Within DFT (PBEsol), InScO3 (space group P63/mmc) is found to have a bulk modulus of 165 GPa.

SrPb3Te4 (space group Cmmm) was studied in PET-OMat-S (machine-learned potential), where its bulk modulus equals 36 GPa.

Within PET-OMat-S (machine-learned potential), LiBeAs (space group P63/mmc) is found to have a bulk modulus of 50 GPa.

TiNiSi4 (space group R-3m) was studied in PET-OMat-S (machine-learned potential), where its bulk modulus equals 121 GPa.